compound	space group	theory	hole effective mass along a [m₀]	effective mass of holes in the c direction [m₀]
Rb₂AgSrCl₅	Cmc2₁	r2SCAN+rVV10	1.3	3.6